| Compound | Case | Theory | Remark | Result |
|---|---|---|---|---|
| amorphous oxide with a metal composition of In:Ga:Zn = 1:3:6 | Zn atom (bonded to 4 O; 3.54 Å from the defect) at an O vacancy (charge 0; the missing O was bonded to 4 Zn; nearest metals Zn at 1.6 Å, Zn at 1.8 Å, Zn at 1.9 Å, Zn at 2.6 Å and Ga at 3.5 Å) | LAK on r2SCAN geometries | such values missed their lab check; a learned potential made the glass | ⁶⁷Zn quadrupole coupling C_Q (eQV_zz/h) 19.2 MHz |
| amorphous ternary oxide containing indium and gallium in a mole ratio of 1 to 5 | Ga atom (with a share of the trapped electrons; neighbours O at 1.91, 1.92, 1.99 and 2.01 Å; nearest metal Ga at 2.80 Å; 1.83 Å from the defect) at an O vacancy holding one H (charge -1; as H on metal; the missing O was bonded to 4 Ga; nearest metals Ga at 1.4 Å, Ga at 1.8 Å, Ga at 2.3 Å, Ga at 2.5 Å and Ga at 3.3 Å) | r2SCAN ΔSCF | not checked against measurements; a learned potential made the glass; it may ionize in a larger cell; metals trap two of the electrons, and in HSE06 such forms are almost never as stable as charge +1; without the cell's charged background, about 0.2 eV higher per unit of positive charge | core-electron binding energy shift ΔCEBE of Ga 2p from the Ga mean in the defect-free film -0.87 eV |
| Si(100)-(2×1), with one OH and one H on each dimer, and every OH on the same side of the row | Br atom (bonded to Ti; one of 4 alike) of intact adsorbed TiBr4, coverage 0.85 per nm² | HSE06 ΔSCF on r2SCAN+rVV10 geometries | not checked against measurements; the surface is metastable, as it has a lower form; less sure, as electrons probably drifted into a level that the hole pulls down | E_B(Br 3d5/2) − E_B(Br 3d5/2, Br bonded to Ti in TiBr4 gas) -2.20 eV |
| 3C-GaP | V_Ga-N_P complex, trigonal C_3v center, charge q = -1 | HSE06 at r2SCAN's lattice | the cell may be too small | average distance between the defect N and its 3 neighbouring Ga atoms in a supercell of 64 lattice sites sampled at a single k-point 1.904 Å |
| Ir(acac)3(ads) → Ir(acac)2(ads) + acac(ads) on NH-precovered Ir(211) (5.5 NH/nm²) | 1.82 nm² cell, acac: acetylacetonate | harmonic transition-state theory on r2SCAN+rVV10//rev-vdW-DF2 | the same calculation in rev-vdW-DF2 missed its lab check on clean surfaces' barriers; the layer rearranges into a higher form than its reference, and a lower one may exist; the search may have missed a lower arrangement of the layer; DFT didn't follow the whole path; may be too fast, as any rise to the separated fragments isn't counted | log10 k_f(200 °C) in s⁻¹ -8.4; log10 k_f(300 °C) in s⁻¹ -4.4; log10 k_f(400 °C) in s⁻¹ -1.7; log10 of the probability of reaction per impinging gas molecule at 300 °C, provided the layer does not block it -8.3 |
| polar orthorhombic (Pca21) HfO2 with La on 6.25% of the cation sites and compensating vacancies on 1.56% of the O sites | in-plane cell vectors of the polar phase's (111) plane scaled by -1% biaxial strain, own orientation of lowest energy, one special quasi-random Hf30La2O63 cell | LDA | not checked against measurements | pseudocubic lattice parameter, shortest axis 4.985 Å; intermediate pseudocubic lattice parameter 5.035 Å; pseudocubic long-axis length 5.186 Å |
| a-Al2O3/a-InGaZnO4 stack | O vacancy with added H (charge +3; 3.4 Å into the amorphous Al2O3 from the interface; nearest its centre are H at 0.0 Å, O at 1.0 Å and O at 1.5 Å) in a stack | PBEsol on HSE06 geometries | atoms' shifts narrowly missed their lab check; one small model of the interface; includes a wider rearrangement of the stack; atoms move off their sites; the passivant doesn't stay bonded at the defect | defect-induced O 1s BE shift in the initial-state approximation (one atom, 3.2 Å from the defect center) 0.53 eV; defect-induced Al 2p BE shift in the initial-state approximation (one atom, 3.2 Å from the defect center) 0.82 eV; defect-induced O 1s BE shift in the initial-state approximation (one atom, 3.3 Å from the defect center) -0.18 eV; defect-induced O 1s BE shift in the initial-state approximation (one atom, 3.4 Å from the defect center) 0.86 eV |
| tetragonal GeO2 | Y_Ge, charge +1, spin 1, about C2v symmetry, nucleus: Y with 8 O at 2.04 to 2.85 Å, part of the defect, 2.32 Å from the atom with the most spin | r2SCAN on HSE06 geometries | the isotropic part lacks core polarization | isotropic part of the ⁸⁹Y hyperfine tensor 3.77 MHz; anisotropic ⁸⁹Y hyperfine parameter b (A∥ = a + 2b) -0.06 MHz |